Calculated properties

zinc-blende GaAs (F-43m), Mg on Ga's site next to a vacancy of As, charge +1, spin 1/2, about C3v symmetry, nucleus: As with 4 Ga at 2.44 to 2.47 Å, 6.01 Å from the atom with the most spin, mean of 3 alike
functional: HSE06
remark: this charge is never the stable one; not fully relaxed
integrated spin magnetization in the atom's Voronoi volume: 0.007 electrons
PAW-sphere p spin population of the atom: 0.004 electrons

adsorbate-free RuAl(110), ordered monolayer of the thiol C11H22S (R-SH → RS* + ½ H2, R = undec-10-enyl), areal density 3.19 nm⁻², 2-molecule supercell
functional: optB88-vdW on rev-vdW-DF2 geometries
remark: not checked against measurements; r2SCAN+rVV10's magnetism here may be an artefact
energy change per molecule on reaction of the gas with the uncoated surface (negative if energy is released): -3.11 eV